Computed values

Zn-doped GaAs (10^17.4 cm⁻³) grown at 400 °C with an anion share of 0.5 was studied in VASP (PBEsol with hybrid band edges), where its log10 of the holes per cm³ equals 17.36, its log10 of the solubility per cm³ equals 18.75 and its supersaturation equals -0.366 eV.
Within r2SCAN+U, MnNiO$_{6}$Pb (space group P312) is found to have a largest atomic moment of 2.52 μB, a magnetisation of 0.00 T and a lead of parallel spins over the best other order of -11.6 meV per magnetic atom.
Within r²SCAN, GdOCl (space group R-3m) is found to have a volume of 20.7 Å³ per atom.
MgZrIr2Sb2 (space group P-4m2) was studied in r²SCAN, where its formation energy equals -0.75 eV per atom.
9 µm of 2H-BN, doped to 2e15 cm⁻³ was studied in VASP (mBJ), where its breakdown voltage equals 5340 V, its peak field at breakdown equals 6.17 MV/cm and its electrons' drift velocity at breakdown equals 1.29 10⁷ cm/s.
Within BEEF-vdW, Al$_{20}$ScV$_{2}$ (space group Fd$\bar{3}$m) is found to have a magnetic moment of 0.00 μB per atom.
Within HSE06, Ba3Sb2O3 (space group R-3) is found to have a theoretical least direct gap of 1.73 eV.
Within r2SCAN+rVV10, ReSTe (space group F$\bar{4}$3m) is found to have a formation energy of -0.45 eV per atom.
Within PBE barriers and bonds in kinetic Monte Carlo, Ag on Pd(100), at 355 K and 15 ML/s is found to have a log10 of the islands per cm² of 12.76 and a seed left bare at 1 ML of 11.5 %.
Ru: the Ru(0001) surface with 1 N, 1 O, 1 Ru and 1 H added, structure a033c6 was studied in our DFT code (PBEsol), where its energy from the start equals -1.38 eV.
Within r2SCAN+rVV10, LiTe$_{3}$Th$_{2}$ (space group R$\bar{3}$m) is found to have a density of 7.82 g/cm³, a cohesive energy of 4.91 eV/atom and a states at Fermi level of 0.384 per eV per atom.
Sc$_{2}$Te$_{10}$Zr$_{3}$ (space group C2/m) was studied in PBE, where its volume equals 31.5 Å³ per atom.
B$_{5}$MgV$_{2}$ (space group R$\bar{3}$m) was studied in r²SCAN, where its mean surface energy of the equilibrium shape equals 1.67 J/m², its share of the equilibrium shape on its main form of face equals 51 %, its flatness of the equilibrium shape equals 2.37, its elongation of the equilibrium shape equals 1, its sphericity of the equilibrium shape equals 0.81 and its formation energy of a 5 nm particle equals -0.459 eV per atom.
AlP grown cation layer first on SiGe$_{3}$ strained by −0.5%, with P–Zn pairs incorporated was studied in PBEsol, where its size of the barrier's strain equals 2.13 %.
Within r²SCAN, yttrium oxyselenide (space group P$\bar{3}$m1) is found to have a volume of 17.3 Å³ per atom.
a BCuPt$_{3}$(01$\bar{1}$1) slab (space group P3m1) was studied in r²SCAN, where its surface energy equals 1.31 J/m².
BaF$_{5}$Y (space group C2/c) was studied in r²SCAN, where its theoretical band gap equals 8.16 eV.
The point defect $\mathrm{H_{i}}$ in Ni$_{2}$Si$_{2}$Zr (space group I4/mmm) was studied in r²SCAN, where its binding energy of one added H atom equals -0.65 eV, its volume that one added H atom takes up equals 2.3 Å³ and its change of the cell's net moment with one H atom added equals 0.00 μB.
Within r²SCAN, Cu$_{3}$Mn (space group Pm$\bar{3}$m) is found to have a density of 8.23 g/cm³, a cohesive energy of 3.72 eV/atom and a states at Fermi level of 0.449 per eV per atom.
Within RPBE, an Ir$_{5}$P$_{4}$Ru$_{3}$(1 0 0) slab (space group P$\bar{4}$3m) is found to have a barrier to splitting gaseous N2 in RPBE of 1.13 eV, a barrier to splitting adsorbed N2 in RPBE of 1.68 eV, a transition-state energy for splitting N2 in RPBE of 1.13 eV, an adsorption energy of whole N2 in RPBE of -0.55 eV and an energy of N2's fragments side by side in RPBE of 0.96 eV.
Within DD-RSH-CAM with spin-orbit coupling, Ga$_{2}$I$_{2}$O$_{5}$Sr$_{3}$ (space group I4/mmm) is found to have a theoretical excess of the least direct gap over the band gap by DD-RSH-CAM of 0.00 eV.
a CsPbPd$_{2}$(0 0 1) slab (space group P4/nmm) was studied in r2SCAN+rVV10, where its work function equals 2.26 eV.
the Pd$_{3}$Sn/Ir(111) system at a strain of +1.2% and a temperature of 150 °C was studied in RPBE, where its lowest exchange energy with the second layer equals 1.09 eV and its CO adsorption energy equals -0.847 eV.
Within HSE06, TlCdAsS3 (space group Cmce) is found to have a theoretical least direct gap of 2.44 eV.
Within r2SCAN+rVV10, CaSi$_{3}$Th (space group Cmmm) is found to have a formation energy of -0.49 eV per atom.
Within r²SCAN, AuGaPdZn (space group P4/nmm) is found to have a volume of 15.1 Å³ per atom.
The (001) surface of Cs2Ba8Pt3Au7 (space group Amm2) was studied in PBE, where its surface energy equals 0.03 J/m².
Within PBE, a dicobalt phosphide(1 1 1) slab (space group Fm$\bar{3}$m) (NM calculation) is found to have a surface energy of 1.89 J/m².
Within r²SCAN, lithium titanyl phosphate (space group Aem2) is found to have a formation energy of -2.79 eV per atom.
Within r²SCAN, potassium lanthanum fluoride (space group P4/mmm) is found to have a density of 4.08 g/cm³ and an energy above competing phases of 19 meV/atom.
Within r²SCAN, r-boron monosulfide (space group R$\bar{3}$m) is found to have a formation energy of -0.47 eV per atom.
Si: the Si(001) surface with 3 O added, structure 5391d0 was studied in r²SCAN, where its energy from the start equals -5.32 eV.